Simulation summary

Compound; Symmetry; System; Method; Result
Cu2ZnSnS2Te2; No. 42; at a pressure of 2 GPa; r²SCAN; "longest distance from Zn to its first shell of neighbours 2.606 Å; change in volume -3.016 %"
Ni6Ge2Si; No. 189; biaxial ε_∥ = -2%, (0001) plane; LDA; density of states within about 0.2 eV of the Fermi level 0.296 states/eV per atom
HHgCl3; No. 2; at a pressure of 3 GPa; HSE06+D3; "longest distance from Cl to its first shell of neighbours 2.374 Å; change in volume -20.41 %"
Ba2Ag2SeTeF2; No. 99; biaxial ε_∥ = +1.5%, (100) plane; PBEsol; computed smallest direct gap 1.187 eV
CaAgSeI; R-3m; -; rVV10; energy of formation -1.26 eV per atom
CsCd2BO3BrCl; No. 146; -; HSE06; computed smallest direct gap 4.729 eV
LaRu2GeSi; No. 107; with the lattice vectors of LaCo2GeSi; vdW-DF3-opt2; density of states within about 0.2 eV of the Fermi level 0.582 states/eV per atom
SrCaZn; P4/nmm; -; mBEEF; volume 36.5 Å³ per atom